DFT results

When (ethylcyclopentadienyl)(pyrrolyl)ruthenium adsorbed on bare Cu(111) (0.88 nm² cell) is calculated with transition-state theory on optB88-vdW//r2SCAN+rVV10 (remark: not checked against measurements; a lower, reacted state exists; crowded by its periodic images), the Arrhenius parameter E<sub>a</sub> of molecular desorption at 250 °C is 1.40 eV, the 150 °C rate constant for desorption as the intact molecule, as log10(k/s⁻¹) is 1.3, the 250 °C rate constant for desorption as the intact molecule, as log10(k/s⁻¹) is 4.5, the 350 °C rate constant for desorption as the intact molecule, as log10(k/s⁻¹) is 6.7 and the 450 °C rate constant for desorption as the intact molecule, as log10(k/s⁻¹) is 8.2.

When MoO2Cl2 adsorbed on a full inhibitor layer of 1,2,4-triazole (bound by triazole + OH* → C2H2N3* + H2O; 2.7 per nm²), less one molecule per cell, on amorphous Al<sub>2</sub>O<sub>3</sub> surface with an OH density of 7.2 nm⁻² (in-plane cell area 1.11 nm²) is calculated with transition-state theory on ωB97M-V//r2SCAN+rVV10 (remark: not checked against measurements; one patch of a glass that a learned potential made; the slab has a lower form; with estimated vibrations), the Arrhenius parameter E<sub>a</sub> of molecular desorption at 400 °C is 1.42 eV, the 250 °C rate constant for desorption as the intact molecule, as log10(k/s⁻¹) is 3.3, the 400 °C rate constant for desorption as the intact molecule, as log10(k/s⁻¹) is 6.4 and the 550 °C rate constant for desorption as the intact molecule, as log10(k/s⁻¹) is 8.3.

When (cyclopentadienyl)tris(dimethylamido)hafnium adsorbed on a full inhibitor layer of 1,2,4-triazole (bound by triazole + NH2* → C2H2N3* + NH3; 3.4 per nm²), less one molecule per cell, on amorphous Si<sub>3</sub>N<sub>4</sub> film surface with NH<sub>2</sub> and NH site densities of 4.3 and 4.3 nm⁻², respectively (in-plane cell area 1.16 nm²) is calculated with transition-state theory on ωB97M-V//r2SCAN+rVV10 (remark: not checked against measurements; one patch of a glass that a learned potential made; the slab has a lower form; with estimated vibrations), the Arrhenius parameter E<sub>a</sub> of molecular desorption at 250 °C is 1.20 eV, the 150 °C rate constant for desorption as the intact molecule, as log10(k/s⁻¹) is 4.8, the 250 °C rate constant for desorption as the intact molecule, as log10(k/s⁻¹) is 7.6 and the 350 °C rate constant for desorption as the intact molecule, as log10(k/s⁻¹) is 9.4.

We ran transition-state theory on optB88-vdW//r2SCAN+rVV10 on bis(ethylcyclopentadienyl)ruthenium adsorbed on a full inhibitor layer of ethanol (bound by EtOH → C2H5O* + ½ H2; 5.7 per nm²) on bare Ru(0001) (1.57 nm² cell) (remark: not checked against measurements; with estimated vibrations) and found that its Arrhenius parameter E<sub>a</sub> of molecular desorption at 250 °C is 0.75 eV, its 150 °C rate constant for desorption as the intact molecule, as log10(k/s⁻¹) is 9.3, its 250 °C rate constant for desorption as the intact molecule, as log10(k/s⁻¹) is 11.0 and its 350 °C rate constant for desorption as the intact molecule, as log10(k/s⁻¹) is 12.2.

When (cyclopentadienyl)tris(dimethylamido)hafnium adsorbed on pristine W(110) (in-plane cell area 1.13 nm²) is calculated with transition-state theory on optB88-vdW//r2SCAN+rVV10 (remark: not checked against measurements; crowded by its periodic images; the adsorbed molecule has a nearly broken bond), the Arrhenius parameter E<sub>a</sub> of molecular desorption at 250 °C is 3.26 eV, the 150 °C rate constant for desorption as the intact molecule, as log10(k/s⁻¹) is -17.2, the 250 °C rate constant for desorption as the intact molecule, as log10(k/s⁻¹) is -9.7, the 350 °C rate constant for desorption as the intact molecule, as log10(k/s⁻¹) is -4.7 and the 450 °C rate constant for desorption as the intact molecule, as log10(k/s⁻¹) is -1.1.

When H2O adsorbed on a full inhibitor layer of acetic acid (bound by AcOH + OH* → C2H3O2* + H2O; 4.1 per nm²) on amorphous TiO<sub>2</sub> surface with an OH density of 4.1 nm⁻² (in-plane cell area 1.46 nm²) is calculated with transition-state theory on r2SCAN+rVV10 (remark: this method missed its lab check on layers' densities and losses; includes a rearrangement of the surface; one patch of a glass that a learned potential made), the Arrhenius parameter E<sub>a</sub> of molecular desorption at 250 °C is 0.67 eV, the log10 of the prefactor of molecular desorption in s⁻¹ at 250 °C is 17.4, the 150 °C rate constant for desorption as the intact molecule, as log10(k/s⁻¹) is 9.4, the 250 °C rate constant for desorption as the intact molecule, as log10(k/s⁻¹) is 10.9, the 350 °C rate constant for desorption as the intact molecule, as log10(k/s⁻¹) is 11.9 and the 450 °C rate constant for desorption as the intact molecule, as log10(k/s⁻¹) is 12.7.

We ran transition-state theory on optB88-vdW//r2SCAN+rVV10 on MoCl5 adsorbed on pristine Rh(111) (in-plane cell area 0.99 nm²) (remark: not checked against measurements; its electronic state is in doubt; r2SCAN+rVV10's magnetism here may be an artefact) and found that its Arrhenius parameter E<sub>a</sub> of molecular desorption at 250 °C is 4.13 eV, its 150 °C rate constant for desorption as the intact molecule, as log10(k/s⁻¹) is -30.9, its 250 °C rate constant for desorption as the intact molecule, as log10(k/s⁻¹) is -21.5, its 350 °C rate constant for desorption as the intact molecule, as log10(k/s⁻¹) is -15.2 and its 450 °C rate constant for desorption as the intact molecule, as log10(k/s⁻¹) is -10.6.

We ran transition-state theory on optB88-vdW//r2SCAN+rVV10 on tetrakis(dimethylamido)hafnium adsorbed on a full inhibitor layer of butylphosphonic acid (bound by BuPO3H2 + OH* → PC4H10O3* + H2O; 0.7 per nm²) on methylated amorphous SiO<sub>2</sub> with 2.8 Si-CH<sub>3</sub>/nm² and 1.4 OH/nm² (model of SiOCH) (in-plane cell area 1.45 nm²) (remark: not checked against measurements; one patch of a glass that a learned potential made; the slab may have a lower form; with estimated vibrations) and found that its Arrhenius parameter E<sub>a</sub> of molecular desorption at 250 °C is 0.95 eV, its 150 °C rate constant for desorption as the intact molecule, as log10(k/s⁻¹) is 7.8, its 250 °C rate constant for desorption as the intact molecule, as log10(k/s⁻¹) is 10.0 and its 350 °C rate constant for desorption as the intact molecule, as log10(k/s⁻¹) is 11.4.